{"formula": "LaPd6Si3", "sg": "P21/m", "xc": "DFT (r2SCAN)", "ρ [g/cm^3]": 8.77, "signed distance to the hull of all other phases (positive above) [meV per atom]": 18, "cohesive energy (E_coh) [eV/atom]": 5.05, "DOS at the Fermi level [per eV per atom]": 0.42}